Na2TlNp3Te6 in C2/m by r2SCAN+rVV10 => distance between the nearest neptunium and tellurium atoms 3.14 angstrom, distance between the nearest sodium and tellurium atoms 3.28 angstrom, distance between the nearest thallium and tellurium atoms 3.35 angstrom